Computed values

| compound | functional | remark | computed upper sheet's gap [eV] |
|---|---|---|---|
| vertical WS₂/Bi₂Te₃ heterostructure of monolayers | HSE06 with r²SCAN's spin-orbit shift | - | 2.04 |
| vertical In2Se3-tet/Bi₂Te₃ heterostructure of monolayers | HSE06 with r²SCAN's spin-orbit shift | - | 1.50 |
| vertical CdPSe₃/Bi₂Te₃ heterostructure of monolayers | HSE06 with r²SCAN's spin-orbit shift | - | 2.37 |
| SrFI on Bi2Te2Se | HSE06 with r²SCAN's spin-orbit shift | - | 5.42 |
| InOBr on Bi2Te2Se | HSE06 with r²SCAN's spin-orbit shift | - | 3.65 |
| vertical arsenene/Bi₂Te₃ heterostructure of monolayers | HSE06 with r²SCAN's spin-orbit shift | - | 2.12 |
| MgCl2 on Bi2Te2S | HSE06 with r²SCAN's spin-orbit shift | - | 7.44 |
| SbI3 on Bi2Te3 | HSE06 with r²SCAN's spin-orbit shift | - | 2.42 |
| vertical phosphorene/Bi₂Te₂S heterostructure of monolayers | HSE06 with r²SCAN's spin-orbit shift | - | 1.55 |
| vertical GeS/Bi₂Te₂Se heterostructure of monolayers | HSE06 with r²SCAN's spin-orbit shift | - | 2.38 |
| vertical CaI₂/Bi₂Te₂S heterostructure of monolayers | HSE06 with r²SCAN's spin-orbit shift | - | 4.65 |
| vertical TiNBr/Bi₂Te₂S heterostructure of monolayers | HSE06 with r²SCAN's spin-orbit shift | unreliable, as it has next to no gap | 1.60 |